Simulation summary

H interstitial defect in the vicinity of the nitrided SiO₂/4H-SiC{0001} polar-face interface, nitrided SiO₂/4H-SiC(0001) interface 1 (Si face), 3.5 Å into the a-SiO₂, bound to 1 O in the +1 charge state and 1 Si in the -1 state by HISS (remark: one site in one model; shallow levels aren't counted; its depth differs with its charge) → stable charge state in the p-type limit (E_F at the top of the 4H-SiC valence band) 1 e, q at E_F = E_CBM (4H-SiC) -1 e
dried a-SiO₂ with strained, exposed Si atoms and 1.4 free OH groups per nm², F atom (in C4F6; bonded to C; F-C 1.31 Å; one of 2 alike) of reacted hexafluorobutadiene (inserted into a surface Si-O bond), at a coverage of 0.69/nm² by r2SCAN ΔSCF on r2SCAN+rVV10 geometries (remark: not checked against measurements; one small patch, and a learned potential made the glass; the surface is metastable, as it has a lower form; other products may be lower) → F 1s binding energy shift vs. C-bonded F in gaseous C₄F₆ (F–C bond length 1.31 Å) -0.61 eV, initial-state part of the F 1s shift (relative to F bonded to C in gaseous C4F6, 1.31 Å from its heavy neighbour) -0.10 eV, final-state (screening) part of the F 1s shift (relative to F bonded to C in gaseous C4F6, 1.31 Å from its heavy neighbour) -0.51 eV
amorphous In-Ga-Zn oxide (In:Ga:Zn = 1:3:2), O atom (bonded to 1 In and 2 Ga; 3.30 Å from the defect) at an O vacancy holding one H (charge +1; as H on metal; the missing O was bonded to 2 In, 1 Ga and 1 Zn; nearest metals Ga at 1.7 Å, In at 2.1 Å, In at 2.6 Å, Zn at 2.6 Å and Ga at 3.7 Å) by HSE06 on r2SCAN geometries (remark: such values missed their lab check; a learned potential made the glass) → electric quadrupole coupling constant C_Q of the O-17 nucleus 4.61 MHz
cubic Ni-Al compound NiAl (Pm-3m, #221), free-standing 1.21 nm thick (110) film, 6-atomic-layer slab, ordered N adsorption on the top side at a coverage of 8.6 × 10¹⁴ atoms/cm² by DFT (r2SCAN) (remark: the adsorbed layer is unstable against desorbing as molecules) → separation of atomic planes 1 and 2 from the top after relaxation 2.109 Å, separation of atomic planes 2 and 3 from the top after relaxation 2.034 Å, separation of atomic planes 3 and 4 from the top after relaxation 2.024 Å
Mg-doped m-HfO₂ (P21/c), 3.12 cat% Mg, with 1.56% compensating O vacancies, epitaxially strained to the (001) plane of the polar phase at -1% biaxial strain, in its own lowest-energy orientation, single Hf₃₁MgO₆₃ SQS by HSE06 on r2SCAN+rVV10 geometries (remark: not checked against measurements) → E_HOMO − E_HOMO(polar Pca2_1 film), anion-aligned -0.07 eV, conduction-band-minimum shift from the polar Pca21 film's value, anion-aligned 0.19 eV
pseudomorphic Re film on the bare W-terminated WC(0001) surface by RPBE (remark: the same calculation in r2SCAN+rVV10 missed its lab check on wetting) → ΔE per atom for adding monolayer 1 from unstrained bulk metal (< 0 for wetting) 0.40 eV, formation energy per atom of monolayer 2 relative to the unstrained bulk metal -0.35 eV, formation energy per atom of monolayer 3 relative to the unstrained bulk metal 0.25 eV, γ(1 ML/substrate) − γ(bare substrate), with μ_metal = E_bulk 0.87 J/m2, binding energy per atom of the first monolayer relative to free atoms (positive = bound) 6.65 eV
orthorhombic MoN (molybdenum nitride) (Pnma, #62), vacancy-mediated migration of Ag, on the Mo site, paired with a V_Mo, axes b < c < a, rich limits from the pure elements or spontaneous vacancy formation, competing phases ignored by optB86b-vdW on r2SCAN geometries (remark: the same calculation in r2SCAN missed its lab check; the perfect host can distort, which makes this less sure; a structure wasn't relaxed in its final electronic state; diffusion in real samples may be far faster) → Q with thermal equilibrium vacancies (Mo-rich limit) 3.65 eV, Q with thermal equilibrium vacancies (N-rich limit) 2.58 eV
B filling a single Ni vacancy 3.8 Å beneath the δ-Ni₂Si(100) surface with Ni termination, c > a > b cell setting, B does not stay on the site when relaxed by rev-vdW-DF2 (remark: this method missed its lab check on pure metals; the clean slab may be magnetic) → B_Ni defect formation energy with chemical potentials from gas-phase BH₃ minus 3/2 H₂ for B and the ferromagnetic elemental solid for Ni 0.17 eV
monoclinic ordered Hf₀.₅Zr₀.₅O₂ (Pc, #7), substitutional Co impurity at the Hf site, spin-polarized, total moment 5 μB at charge state 0 and 4 μB at charge state -1 by hybrid DFT (HSE06) (remark: the same atoms are lower as another defect) → offset ΔQ of the potential energy curve minima for charge states 0 and -1 2.93 amu^½ Å, largest atomic displacement between the 0 and -1 charge states 0.23 Å
pair of neutral Ge and In atoms in vacuum, lowest-lying state found, measured from the free-atom dissociation limit by scalar-relativistic Hartree-Fock (remark: not checked against measurements) → pair interaction energy at an interatomic distance of 0.8 Å 463.9 eV, pair interaction energy at an interatomic distance of 0.9 Å 290.0 eV, pair interaction energy at an interatomic distance of 1 Å 179.2 eV, pair interaction energy at an interatomic distance of 1.1 Å 112.1 eV, pair interaction energy at an interatomic distance of 1.2 Å 71.43 eV, pair interaction energy at an interatomic distance of 1.3 Å 46.45 eV
a-HfO₂ slab with 6.7 surface OH per nm², reaction O-H* + HfCl4 → O-HfCl3* + HCl at a full inhibitor layer of hexanethiol (bound by HexSH + OH* → C6H13S* + H2O; 4.2 per nm²), 1.19 nm² supercell by HSE06-D3(BJ)//r2SCAN+rVV10 (remark: not checked against measurements; from a constrained structure, not a true saddle; one patch of a glass that a learned potential made; the true top may be higher) → TS energy relative to separated reactants 0.05 eV, activation barrier from the adsorbed state 1.20 eV, inhibitor-induced shift in transition-state energy (inhibited minus uninhibited surface, each at its best site) 1.82 eV
the gas-phase reaction Mg(NEtMe)2 → MgH(NEtMe) + MeN=CHMe by transition-state theory on ωB97M(2)//PBE0-D3(BJ) (remark: not checked against measurements) → decadic logarithm of k∞ in s⁻¹ at a temperature of 200 °C -0.4, decadic logarithm of k∞ in s⁻¹ at a temperature of 300 °C 2.1, decadic logarithm of k∞ in s⁻¹ at a temperature of 400 °C 3.8
O in place of one Ti atom 4.2 Å below the TiN(100) surface, O moves off-site on relaxation by rev-vdW-DF2 (remark: run without spin, though it may be magnetic) → z(O) − z(top atoms of clean surface) -3.48 Å, off-site relaxation distance of oxygen 1.24 Å, nearest-neighbor O–Ti distance 1.92 Å, nearest-neighbor O–N distance 2.10 Å, Bader charge on O -0.92 e, largest shift in a host atom's position 0.48 Å
gas-phase ion-pair formation e⁻ + Zr(OtBu) → Zr⁺ + OtBu⁻ + e⁻ by PBE0-D3(BJ)//ωB97X-D3(BJ) (remark: not checked against measurements; an atom's spin-orbit lowering may be too small) → thermodynamic threshold energy at 0 K 9.52 eV
interstitial O in amorphous In-Ga-Zn oxide (In:Ga:Zn = 4:2:3), at a site where it rests at charge 0 as a peroxide ion, with O bonded to Ga at 1.92 Å, Zn at 2.08 Å, and O bonded to Zn at 1.94 Å, Zn at 1.99 Å by hybrid DFT (HSE06) (remark: a learned potential made the glass; not checked against measurements, and a related check on crystals missed; a single hole may be bound too weakly; one site in one model) → effective electron correlation energy (U) -0.78 eV
(110) face of bare molybdenum, ordered monolayer of the carboxylic acid C12H24O3 (R-COOH → RCOO* + ½ H2, R = 11-hydroxyundecyl), coverage 4.77 molecules nm⁻², 1 per surface cell by rev-vdW-DF2 (remark: not checked against measurements; a carboxylate has bent over, and binds through its carbon too) → monolayer formation energy per molecule from the uncoated substrate and the vapor (negative values favorable) -3.16 eV, reaction energy per unit area relative to the uncoated surface and gas-phase molecules (negative = favorable) -15.1 eV/nm²
gaseous VCl3(NMe2)⁻, triplet, anion of: trichloro(dimethylamido)vanadium by ωB97X-D3(BJ) → largest ∠Cl–V–N 113 degrees
dissociation of adsorbed CHNH to adsorbed CNH and H on Sc/Si-terminated ScSi(010) (unit cell with c < a < b) by harmonic transition-state theory on optB88-vdW//rev-vdW-DF2 (remark: the same calculation in rev-vdW-DF2 missed its lab check on barriers) → lg(k_fwd/s⁻¹) at 200 °C 5.1, lg(k_fwd/s⁻¹) at 300 °C 6.5, lg(k_fwd/s⁻¹) at 400 °C 7.5, log10 of the reverse rate constant in s⁻¹ at 300 °C, per site at unit coverages 5.1
the reaction Ru(cyclo[C(C(CH3)2)CHCHC(CH3)CHCH])* → Ru* + cyclo[C(C(CH3)2)CHCHC(CH3)CHCH]* on Ru(10-11) by harmonic transition-state theory on rev-vdW-DF2 (remark: this method missed its lab check on barriers) → lg(k_fwd/s⁻¹) at 200 °C -1.0, lg(k_fwd/s⁻¹) at 300 °C 1.3, lg(k_fwd/s⁻¹) at 400 °C 3.0, log10 of the reverse rate constant in s⁻¹ at 300 °C, per site at unit coverages -0.2
fluorinated cubic bixbyite In₂O₃(111) (initial bridging F density 3.4 nm⁻²) at an adsorbed HF coverage of 4.5 nm⁻², 1.78 nm² surface cell by HSE06//r2SCAN+rVV10 (remark: a rebuilt layer, which a real surface needn't reach) → E_vac(modified) − E_vac(unmodified), each relative to the potential deep in the slab 0.55 eV
α-Ge, substitutional H atom, q = -3, H relaxed off-site to a vacancy–interstitial-like geometry, no electron–phonon scattering, defect density 1e20 cm⁻³ by HSE06 (partly with r2SCAN force constants) + T-matrix and Boltzmann transport (remark: the same calculation in r2SCAN missed its lab check on dopants that give free carriers; rough, as its electronic state depends on the k-points; rough, as an atom is too loosely held to be harmonic) → κ_L (300 K, defect mass perturbation only) 55.2 W/mK, lattice thermal conductivity at 300 K with defect scattering from force-constant changes only 23.4 W/mK
surface reaction PH₂* → PH* + H* on the Si-terminated PtSi(011) surface (axes b < a < c) by harmonic transition-state theory on r2SCAN+rVV10//rev-vdW-DF2 (remark: the same calculation in rev-vdW-DF2 missed its lab check on barriers; the barrier may be too low, as DFT didn't follow the whole path) → lg(k_fwd/s⁻¹) at 200 °C 2.8, lg(k_fwd/s⁻¹) at 300 °C 4.5, lg(k_fwd/s⁻¹) at 400 °C 5.6, log10 of the reverse rate constant in s⁻¹ at 300 °C, per site at unit coverages 2.5
CH3CH adsorbed on Al-terminated Al3Ti(110) by optB88-vdW//rev-vdW-DF2 (remark: the same calculation in rev-vdW-DF2 missed its lab check) → formation energy with CH₄(g) and H₂(g) as reference states 1.51 eV
amorphous In-Zn-O with In:Zn = 1:3, Zn atom (bonded to 4 O; 2.81 Å from the defect) at an O vacancy (charge +2; the missing O was bonded to 4 Zn; nearest metals Zn at 2.4 Å, Zn at 2.5 Å, Zn at 2.5 Å, Zn at 2.6 Å and Zn at 2.8 Å) by LAK on r2SCAN geometries (remark: such values missed their lab check; a learned potential made the glass; the sign means little, as η is near 1) → C_Q (e²qQ/h) of ⁶⁷Zn -21.2 MHz